DFT results

When the gas-phase dissociation AlMe(tBu) → Al(tBu) + CH3 is calculated with B2GP-PLYP-D3(BJ)//ωB97X-D3(BJ) (remark: not checked against measurements), the D_0 is 1.87 eV.

When the reaction W(CO)3(NH3)(g) → W(CO)2(NH3)(g) + CO(g) is calculated with r2SCAN-D4//ωB97X-D3(BJ) (remark: not checked against measurements), the D_0 is 3.22 eV.